DFT results

Cu₁₆ZnGa₁₅Se₁₆S₁₅I [P1, triclinic]
functional: r2SCANh
net magnetic moment: 0.0 μB/atom

Zr₆AuAl₂ [P6̄2m, hexagonal]
functional: r2SCAN+rVV10
density: 6.98 g/cm³
energy above competing phases: 47 meV/atom
cohesive energy: 5.63 eV/atom
states at Fermi level: 0.85 per eV per atom

Sr₂InO₃Cl [P4̄2₁m, tetragonal]
functional: r2SCAN+rVV10
density: 5.13 g/cm³
energy above competing phases: 17 meV/atom
cohesive energy: 4.99 eV/atom

Ca2CoMoO6 [P21/c]
functional: r2SCAN+U
theoretical least direct gap: 2.12 eV